PBEsol+SOC run on LaRh2Si2 (I4/mmm), on the lattice of URh2Si2 finished: calculated band gap = 0.0 eV
HSEsol run on V5CdC2 (Immm) finished: calculated band gap = 0.0 eV
LDA run on W3ReS4Se4 (Imm2, no. 44) finished: calculated band gap = 0.0 eV
r2SCAN run on Ga3AlNiCe (Cmcm, no. 63), with the lattice vectors of CeNiAlSi3 finished: calculated band gap = 0.0 eV
rMS-RPBEl run on W2AlInS8 (Cm) finished: calculated band gap = 0.3 eV
v2-sregTM run on Hf2CAs (P63/mmc), +2% biaxial strain in the (0001) plane finished: calculated band gap = 0.0 eV
LDA run on AlHfGe (Cmcm, no. 63), -0.75% isotropic strain within the (001) plane finished: calculated band gap = 0.0 eV
r2SCAN run on VGaF3 (Pm-3m), -2% biaxial strain in the (001) plane finished: calculated band gap = 0.2 eV
HSE06 run on SnAlRu3Y (P63/mmc, no. 194) finished: calculated band gap = 0.0 eV
MS2 run on V2SnS5Te (P3m1, no. 156), with the lattice vectors of SnMo2S5Te finished: calculated band gap = 0.0 eV
LDA run on Bi2Se (P-3m1, no. 164), [11-20], [1-100] shear strain component = +1.5% finished: calculated band gap = 0.0 eV
PBEsol run on Co6USc3Ge2 (P3m1, no. 156), +1% isotropic strain within the (0001) plane finished: calculated band gap = 0.0 eV
HSE06 run on MnMoBr5 (C2/c, no. 15) finished: calculated band gap = 2.3 eV
r2SCAN run on Al4BAs4Sb (R3m) finished: calculated band gap = 0.0 eV
PBEsol run on Pd5Pt (P-62m, no. 189) finished: calculated band gap = 0.0 eV
HSE06 run on KRb2Ag3BiSb (R3m) finished: calculated band gap = 1.7 eV